DFT results

Calculations on TaNbWMo (F-43m) (+0.75% uniaxial strain along [001]) with DFT (r2SCAN) yield a ρ of 13.70 g/cm³, a ⟨d_NN⟩ of 2.794 Å, a distance from tantalum to the closest atom in its first coordination shell of 2.794 Å, a largest Ta–ligand distance in the first coordination shell of 2.794 Å and an average strain perpendicular to the loading direction of -0.240 %. In experiments on unstrained TaNbWMo (bcc, Im-3m), the density is 13.75 g/cm³ (as-cast, near-equiatomic).
Calculations on PtNi₂Si (I-4m2) with DFT (r2SCAN) yield a ρ of 11.88 g/cm³, a ⟨d_NN⟩ of 2.538 Å, a unit-cell edge length a of 3.701 Å, a c lattice constant of 6.951 Å and an average distance from the Si site to its 12 nearest neighbors of 2.565 Å.
With DFT-PBEsol, we obtain for Cu₄Hg₂SnGeO₈ (Amm2) a ρ of 7.686 g/cm³, a ⟨d_NN⟩ of 1.926 Å, a unit-cell edge length a of 6.934 Å, a cell parameter along the b axis of 8.099 Å, a c lattice constant of 7.500 Å and an average distance from the O site to its 4 nearest neighbors of 2.168 Å.
Calculations on NaCuZrO₃ (Cmcm) with DFT (r2SCAN) yield a ρ of 4.465 g/cm³, a ⟨d_NN⟩ of 2.000 Å, a unit-cell edge length a of 3.328 Å, a cell parameter along the b axis of 12.47 Å, a c lattice constant of 8.095 Å and a mean first-shell distance at the O site of 1.958 Å.
With DFT (r2SCAN), we obtain for YCuTe2 (P-3m1) a ρ of 6.477 g/cm³, a ⟨d_NN⟩ of 2.921 Å, a unit-cell edge length a of 4.233 Å, a c lattice constant of 6.734 Å and an average distance from the Cu site to its 6 nearest neighbors of 2.871 Å.
With r2SCAN+D3(BJ), we obtain for CFN (I4mm) (remark: doubtful) a ρ of 1.562 g/cm³, a unit-cell edge length a of 4.230 Å and a c lattice constant of 5.348 Å.
With DFT (r2SCAN), we obtain for Hf₂Zr₂Pt₃Au (Pmm2) a ρ of 14.39 g/cm³ and a ⟨d_NN⟩ of 2.748 Å.
With DFT (r2SCAN), we obtain for FeIn₃ (P4₂/mnm) a ρ of 7.966 g/cm³, a ⟨d_NN⟩ of 2.607 Å, a unit-cell edge length a of 6.825 Å, a c lattice constant of 7.165 Å and a mean first-shell distance at the In site of 2.661 Å.
Calculations on Ce₂Co₂SnGeH₂ (P4mm) with DFT-PBEsol yield a ρ of 8.189 g/cm³, a ⟨d_NN⟩ of 2.381 Å, a unit-cell edge length a of 4.075 Å, a c lattice constant of 7.221 Å and an average distance from the Sn site to its 4 nearest neighbors of 2.521 Å.
With r2SCAN+rVV10, we obtain for MnGeO₂ (P4/nmm) a ρ of 4.993 g/cm³, a ⟨d_NN⟩ of 2.059 Å, a unit-cell edge length a of 3.793 Å, a c lattice constant of 7.378 Å and an average distance from the Mn site to its 4 nearest neighbors of 2.036 Å.
Calculations on CrCdO₆I (P-31m) with DFT (r2SCAN) yield a ρ of 5.682 g/cm³, a ⟨d_NN⟩ of 2.012 Å, a unit-cell edge length a of 5.225 Å and a c lattice constant of 9.573 Å.
Calculations on Nb₂TaN₃ (I4/mmm) with DFT-PBEsol yield a ρ of 10.77 g/cm³, a ⟨d_NN⟩ of 2.162 Å, a unit-cell edge length a of 3.098 Å, a c lattice constant of 13.14 Å and an average distance from the Ta site to its 6 nearest neighbors of 2.175 Å.
With DFT (r2SCAN), we obtain for CaMgW4O10 (Amm2) a ρ of 7.985 g/cm³, a ⟨d_NN⟩ of 1.941 Å, a unit-cell edge length a of 10.07 Å, a cell parameter along the b axis of 3.795 Å, a c lattice constant of 10.45 Å and a mean first-shell distance at the W site of 1.877 Å.
With DFT (r2SCAN), we obtain for TaMnAu₆ (C2/m) a ρ of 17.16 g/cm³, a ⟨d_NN⟩ of 2.839 Å, a unit-cell edge length a of 8.879 Å, a cell parameter along the b axis of 4.210 Å, a c lattice constant of 8.322 Å and a lattice angle β of the conventional cell of 118.1 °.
With DFT-PBEsol, we obtain for ordered Al₂Te₀.₇₅Se₀.₂₅ (Amm2) a ρ of 4.388 g/cm³, a ⟨d_NN⟩ of 2.734 Å, a unit-cell edge length a of 5.273 Å, a cell parameter along the b axis of 5.266 Å, a c lattice constant of 18.47 Å and a mean first-shell distance at the Al site of 2.807 Å.
With DFT (r2SCAN), we obtain for Ba₃LiMg₄ (P4/mmm) a ρ of 2.930 g/cm³, a ⟨d_NN⟩ of 3.526 Å, a unit-cell edge length a of 4.066 Å, a c lattice constant of 17.69 Å and an average distance from the Li site to its 8 nearest neighbors of 3.272 Å.
With DFT (r2SCAN), we obtain for Pb3Zn4S3Te4 (R3m) a ρ of 5.791 g/cm³, a ⟨d_NN⟩ of 2.635 Å, a unit-cell edge length a of 4.128 Å, a c lattice constant of 86.86 Å and an average distance from the Pb site to its 4 nearest neighbors of 3.075 Å.
Calculations on Zr₃PdSi₃ (C2/m) with DFT (r2SCAN) yield a ρ of 6.375 g/cm³, a ⟨d_NN⟩ of 2.547 Å, a unit-cell edge length a of 10.17 Å, a cell parameter along the b axis of 3.905 Å, a c lattice constant of 12.97 Å and a lattice angle β of the conventional cell of 110.1 °.
With hybrid DFT (HSE06), we obtain for GaPO₄ (P6₂22) a ρ of 3.027 g/cm³, a ⟨d_NN⟩ of 1.566 Å, a unit-cell edge length a of 5.213 Å, a c lattice constant of 11.52 Å and an average distance from the Ga site to its 4 nearest neighbors of 1.803 Å. When GaPO4 (trigonal (quartz form), P3121) is measured, the density is 3.54 g/cm³ (X-ray density).
With DFT (r2SCAN), we obtain for In₂Cu₃ (R-3m) a ρ of 8.217 g/cm³, a ⟨d_NN⟩ of 2.592 Å, a unit-cell edge length a of 3.002 Å, a c lattice constant of 32.66 Å and an average distance from the In site to its 12 nearest neighbors of 3.068 Å.
With DFT (r2SCAN), we obtain for Cs₂SnCl₅Br (I4mm) a ρ of 3.614 g/cm³, a ⟨d_NN⟩ of 2.756 Å, a unit-cell edge length a of 7.512 Å, a c lattice constant of 10.45 Å and an average distance from the Sn site to its 6 nearest neighbors of 2.483 Å.
With DFT (r2SCAN), we obtain for MgHf₂Ni₄Al (P-31m) a ρ of 9.182 g/cm³, a ⟨d_NN⟩ of 2.507 Å, a unit-cell edge length a of 7.134 Å and a c lattice constant of 7.915 Å.
With DFT (r2SCAN), we obtain for La₂V₂Si₃ (C2/m) a ρ of 4.843 g/cm³, a ⟨d_NN⟩ of 2.600 Å, a unit-cell edge length a of 10.42 Å, a cell parameter along the b axis of 4.324 Å, a c lattice constant of 7.774 Å and a lattice angle β of the conventional cell of 114.8 °.
Calculations on YB₁₂ (Fm-3m) with DFT (r2SCAN) yield a ρ of 3.456 g/cm³, a ⟨d_NN⟩ of 1.801 Å, a unit-cell edge length a of 7.490 Å and an average distance from the Y site to its 24 nearest neighbors of 2.784 Å. As measured, it has a density of 3.43 g/cm³ (X-ray density) and a = 7.5 Å (cubic D2f).